DFT-PBEsol run on CaGe (Cmcm) finished: average DOS within approximately ±0.2 eV of the Fermi level = 0.439 states/eV per atom, isotropically averaged Drude plasma energy = 3.206 eV
DFT-PBEsol run on Pt2Si (I4/mmm) finished: average DOS within approximately ±0.2 eV of the Fermi level = 0.248 states/eV per atom, mean Fermi speed = 10.52 10⁵ m/s, isotropically averaged Drude plasma energy = 7.263 eV, unscreened plasma energy in the basal plane = 6.079 eV, intraband plasma frequency ωp (E ∥ c) = 9.185 eV, directionally averaged resistivity–mean free path product = 10.75 10⁻¹⁶ Ω m²
DFT-PBEsol run on IrO2 (P4_2/mnm), -2.25% biaxial strain in the (100) plane finished: average DOS within approximately ±0.2 eV of the Fermi level = 0.473 states/eV per atom, isotropically averaged Drude plasma energy = 3.979 eV, directionally averaged resistivity–mean free path product = 11.68 10⁻¹⁶ Ω m², strain energy = 11.54 meV atom⁻¹, average in-plane stress (tensile positive) = -7.773 GPa
DFT (r2SCAN) run on NbWCo6 (P-6m2) finished: average DOS within approximately ±0.2 eV of the Fermi level = 0.896 states/eV per atom, modulus of rigidity (Hill average) = 145.4 GPa, E_Hill = 373.0 GPa, C11 = 489.0 GPa, C12 = 194.4 GPa, C13 = 166.9 GPa
DFT (r2SCAN) run on LiIn (Pm-3m) finished: average DOS within approximately ±0.2 eV of the Fermi level = 0.282 states/eV per atom, isotropically averaged Drude plasma energy = 8.136 eV, directionally averaged resistivity–mean free path product = 10.00 10⁻¹⁶ Ω m²
DFT (r2SCAN) run on HfZrNb2N4 (P-6m2) finished: average DOS within approximately ±0.2 eV of the Fermi level = 0.370 states/eV per atom, modulus of rigidity (Hill average) = 168.6 GPa, E_Hill = 425.0 GPa, C11 = 545.2 GPa, C12 = 182.2 GPa, C13 = 151.4 GPa
DFT-PBEsol run on WRu2In (Fm-3m) finished: average DOS within approximately ±0.2 eV of the Fermi level = 1.190 states/eV per atom, mean Fermi speed = 2.142 10⁵ m/s
DFT-PBEsol run on fluorite-type LuH2 finished: average DOS within approximately ±0.2 eV of the Fermi level = 0.192 states/eV per atom, mean Fermi speed = 7.190 10⁵ m/s, modulus of rigidity (Hill average) = 58.18 GPa, E_Hill = 145.8 GPa, C11 = 146.4 GPa, C12 = 74.71 GPa